Simulation summary

According to PBEsol+SOC, AuCu3I4 (P-43m) (remark: doubtful: it includes the strain energy of another functional's geometry) has a mixing energy relative to CuI and AuI in the F-43m structure of 6.274 meV atom⁻¹.